Li8Ca5MgSi4N12 in C2/m, (001) surface; r2SCAN (remark: may be polar); surface energy γ: 1.45 J m⁻²
irarsite (IrAsS) in P213; r²SCAN+rVV10; B0: 188 GPa
Sr3SbBr3 in Pmma, (001)-oriented surface; r2SCAN; ionization energy: 3.53 eV
LiOH·H2O in Pm; r²SCAN+D4; net magnetization: 0.00 μB per atom
AgI in Pnma; HSE06+D3; theoretical band gap Eg: 2.28 eV [measured: AgI (cubic): band gap 2.8 eV]
Pt3In2 in Pnma; r2SCAN; mass per unit volume: 14.65 g/cm³; formation energy with respect to competing phases: 40 meV/atom; cohesive energy: 4.91 eV per atom; DOS at EF: 0.30 per eV per atom
CsDyZnSe3 in Cmcm; r²SCAN+rVV10; B0: 30 GPa
Ge7S3 in P-3, (10-10)-oriented surface; r2SCAN; surface energy γ: 0.60 J m⁻²
AgScS2 in P3m1; r2SCAN; volume: 20.9 Å³/atom
OsSiTe in P21/c; r²SCANh; theoretical band gap Eg: 1.19 eV
BaMn4FeGe2Sb in P4/nmm; r2SCAN (remark: the magnetic order is undecided); net magnetization: 0.99 μB per atom
TeO3 in P42/nmc; r2SCAN; E_form: -0.93 eV per atom [measured: TeO3 (R-3c): formation enthalpy -348 kJ/mol, or -0.902 eV/atom (298 K)]